Calculated properties

## Ca2NiWO6 (P21/c)
r2SCAN+U results
density: 6.05 g/cm³
energy above competing phases: -3 meV/atom

## Na2ZnGe (Cmcm)
r2SCAN+rVV10 results
density: 3.40 g/cm³
energy above competing phases: -39 meV/atom
cohesive energy: 2.20 eV/atom
states at Fermi level: 0.07 per eV per atom

## Ca3Cu2Ge3 (Cmcm)
DFT-r2SCAN results
density: 4.74 g/cm³
energy above competing phases: 21 meV/atom
cohesive energy: 3.77 eV/atom
states at Fermi level: 0.37 per eV per atom

## Zr3NiC (Cmcm)
DFT-r2SCAN results
density: 6.83 g/cm³
energy above competing phases: 24 meV/atom
cohesive energy: 6.47 eV/atom
states at Fermi level: 0.61 per eV per atom

## MnAsO4·H2O (C2/c)
r2SCAN+U results
density: 3.66 g/cm³
energy above competing phases: -27 meV/atom

## Y5BeS4 (I4/m)
DFT-r2SCAN results
density: 4.50 g/cm³
energy above competing phases: 7 meV/atom
cohesive energy: 5.47 eV/atom
states at Fermi level: 0.30 per eV per atom

## HfTa2P (Cmcm)
DFT-r2SCAN results
density: 13.80 g/cm³
energy above competing phases: 3 meV/atom
cohesive energy: 7.21 eV/atom
states at Fermi level: 0.39 per eV per atom

## SrBiO3 (P2_1/c)
DFT-r2SCAN results
density: 7.38 g/cm³
energy above competing phases: -4 meV/atom
cohesive energy: 4.49 eV/atom

## BaCa2RhO5 (Immm)
DFT-r2SCAN results
density: 5.37 g/cm³
energy above competing phases: 17 meV/atom
cohesive energy: 5.32 eV/atom

## FeAlO3 (R-3)
r2SCAN+U results
density: 4.63 g/cm³
energy above competing phases: 38 meV/atom

## K5CuI4 (I4/mmm)
r2SCAN+rVV10 results
density: 3.02 g/cm³
energy above competing phases: 150 meV/atom
cohesive energy: 2.66 eV/atom

## Ce3CoC4 (Immm)
DFT-r2SCAN results
density: 7.55 g/cm³
energy above competing phases: 155 meV/atom
cohesive energy: 6.07 eV/atom
states at Fermi level: 0.85 per eV per atom